Q: What does r2SCAN on HSE06 geometries give for a substitutional Pt impurity in silicon (q = +1, S = 1/2, approximately C_3v symmetry)?
A: The integrated spin density summed over all Pt sites is 0.19 electrons and the integrated spin density summed over all Si sites is 0.81 electrons.